Calculated properties

With CCSD(T) with measured sublimation enthalpies and rev-vdW-DF2's formation energy of the solid, we obtain for the formation of Ti$_{5}$Si$_{3}$(s) + 10 C$_{6}$H$_{6}$(g) + 3 CH$_{3}$NCH$_{2}$(g) + 6 H$_{2}$(g) from 5 Ti(C$_{6}$H$_{6}$)$_{2}$(g) + 3 SiH$_{3}$N(CH$_{3}$)$_{2}$(g) a heat of reaction at 298 K (ΔH) of -1.92 eV.
Calculations on the reaction Ir(C2H4)2Cp(g) + 15/7 AlH(CH3)2(g) → IrAl(s) + 8/7 AlCp(g) + 2 C2H4(g) + 25/7 CH4(g) with ωB97M(2) with measured sublimation enthalpies and rev-vdW-DF2's formation energy of the solid (remark: the same calculation in ωB97M-V missed its lab check) yield a heat of reaction at 298 K (ΔH) of -2.86 eV.
Calculations on the reaction Mo(acac)3(g) + 3/2 CH3CH(CH3)OH(g) → Mo(s) + 3/2 CH3C(CH3)O(g) + 6 C2H4(g) + 3 CO2(g) (acac: acetylacetonate) with ωB97M(2) with measured sublimation enthalpies (remark: the same calculation in ωB97M-V missed its lab check) yield a heat of reaction at 298 K (ΔH) of 4.52 eV.
Calculations on the reaction Al(CH3)3(g) + 1/3 [CuCl]3(g) → Cu(s) + Al(CH3)2Cl(g) + CH3(g) with ωB97M-V with measured sublimation enthalpies (remark: this method missed its lab check) yield a heat of reaction at 298 K (ΔH) of 0.48 eV.